Calculated properties

Calculations on BaAsSe2F (space group P-1) with r²SCAN+rVV10 yield a band gap pressure coefficient of -134 meV/GPa, a calculated change in band gap per unit volumetric strain of 3.02 eV and a K of 22.5 GPa.